DFT results

Calculations on GaIn2CoO6 in #38 with r2SCAN meta-GGA yield a mean atomic volume of 11.5 Å³ per atom.

With HSE06 with spin-orbit coupling, we obtain for Nb3TiO6 in #148 a difference between the direct and fundamental band gaps (HSE06+SOC) of 0.18 eV and an Eg(HSE06) − Eg(HSE06+SOC) of 0.01 eV.

With r2SCAN meta-GGA, we obtain for Zr2GeO6 in #2 an E_f of -3.08 eV per atom.

With r2SCAN meta-GGA, we obtain for NiCo3La2B4 in #21 a calculated density of 7.01 g/cm3, an energy above the convex hull of competing phases of 9 meV/atom, an atomization energy per atom of 5.59 eV per atom and a total DOS at the Fermi energy of 0.31 per eV per atom.